{"compound": "CuAlTeS", "space_group": "#9", "system": "temperature: 600 K", "method": "r2SCAN meta-GGA", "frequency below which heat is carried in 100 nm grains (50%) [cm-1]": 42, "frequency below which heat is carried in 100 nm grains (90%) [cm-1]": 82}
{"compound": "ZnMnIrO₆", "space_group": "#163", "method": "r2SCAN+U and HSE06", "electronic permittivity": 9.11, "ionic permittivity": 15.3, "refractive index": 3.02, "birefringence": 0.823, "reflectance below the gap": 0.252, "electronic polarisability [Å³ per formula unit]": 16.3}
{"compound": "Ca₂ZrSnO₆", "space_group": "#146", "method": "r2SCAN meta-GGA", "rms displacement along one axis at 298 K (Ca) [Å]": 0.083, "rms displacement along one axis at 298 K (Zr) [Å]": 0.058, "rms displacement along one axis at 298 K (Sn) [Å]": 0.055, "rms displacement along one axis at 298 K (O) [Å]": 0.082}
{"compound": "full-Heusler Ni2HfSn", "space_group": "Fm-3m", "method": "r2SCAN meta-GGA", "remark": "without LO-TO splitting", "highest zone-center phonon [cm-1]": 176}
{"compound": "Ca2Pt3O8", "space_group": "R-3m", "system": "at 300 K", "method": "r2SCAN meta-GGA", "lattice thermal conductivity within one 100 nm grain (a) [W/(m K)]": 15, "lattice thermal conductivity within one 100 nm grain (b) [W/(m K)]": 15, "lattice thermal conductivity within one 100 nm grain (c) [W/(m K)]": 6.3}
{"compound": "Sr₂TaN₃", "space_group": "#36", "method": "r2SCAN meta-GGA", "refractive indices for light polarised (along a)": 2.210, "refractive indices for light polarised (along b)": 2.198, "refractive indices for light polarised (along c)": 2.216}
{"compound": "triclinic CoV₂O₆", "system": "temperature: 300 K", "method": "r2SCAN+U", "median free path (heat carriers) [nm]": 27, "median speed (heat carriers) [km/s]": 3.4, "median lifetime (heat carriers) [ps]": 6.7}
{"compound": "Cs₂Au₂SnS₄", "space_group": "#70", "system": "n-type conduction", "method": "r2SCAN with spin–orbit coupling", "Seebeck coefficient at 600 K (doping 1e+18 per cm³) [μV/K]": -488, "Seebeck coefficient at 600 K (doping 1e+19 per cm³) [μV/K]": -294, "Seebeck coefficient at 600 K (doping 1e+20 per cm³) [μV/K]": -135, "Seebeck coefficient at 600 K (doping 1e+21 per cm³) [μV/K]": -57}
{"compound": "BiNbO₄", "space_group": "#52", "system": "n-type conduction", "method": "HSE06 with spin–orbit coupling", "Seebeck coefficient at 300 K (doping 1e+18 per cm³) [μV/K]": -632, "Seebeck coefficient at 300 K (doping 1e+19 per cm³) [μV/K]": -435, "Seebeck coefficient at 300 K (doping 1e+20 per cm³) [μV/K]": -249, "Seebeck coefficient at 300 K (doping 1e+21 per cm³) [μV/K]": -101}
{"compound": "Li₃Ni₂SbO₆", "space_group": "#12", "method": "r2SCAN+U", "energy above hull [meV/atom]": 0.0, "density [g/cm³]": 5.27, "formation energy with spin-orbit coupling [eV/atom]": -1.833}
{"compound": "4H-SnSe₂", "system": "temperature: 300 K", "method": "r2SCAN+rVV10", "median free path (heat carriers) [nm]": 33, "median speed (heat carriers) [km/s]": 2.2, "median lifetime (heat carriers) [ps]": 10}
{"compound": "GeAsTe₃", "space_group": "#162", "method": "r2SCAN+rVV10", "mean phonon frequency (Ge) [cm-1]": 186, "mean phonon frequency (As) [cm-1]": 106, "mean phonon frequency (Te) [cm-1]": 92}
{"compound": "Ca2YW2O8(AsO4)", "space_group": "I41/a", "method": "r2SCAN meta-GGA", "rms displacement along one axis at 0 K (Ca) [Å]": 0.048, "rms displacement along one axis at 0 K (Y) [Å]": 0.035, "rms displacement along one axis at 0 K (W) [Å]": 0.030, "rms displacement along one axis at 0 K (As) [Å]": 0.034, "rms displacement along one axis at 0 K (O) [Å]": 0.057}
{"compound": "Sr₂Ti₃O₈", "space_group": "#12", "method": "r2SCAN meta-GGA", "electronic permittivity": 4.35, "ionic permittivity": 79.6, "refractive index": 2.09, "birefringence": 0.299, "reflectance below the gap": 0.124, "electronic polarisability [Å³ per formula unit]": 21.8}
{"compound": "cubic PdSe₂", "method": "r2SCAN meta-GGA", "highest phonon frequency [cm-1]": 236, "mean phonon frequency [cm-1]": 131, "Debye temperature of the mean phonon frequency [K]": 251, "widest phonon gap [cm-1]": 38, "zero point energy [meV/atom]": 24.3, "isochoric specific heat at 298 K [J/(g K)]": 0.273}
{"compound": "Ba4SrSn5O15", "space_group": "P4/mmm", "method": "r2SCAN meta-GGA", "electronic permittivity": 4.25, "ionic permittivity": 18.1, "refractive index": 2.06, "birefringence": 0.001, "reflectance below the gap": 0.120, "electronic polarisability [Å³ per formula unit]": 43.3}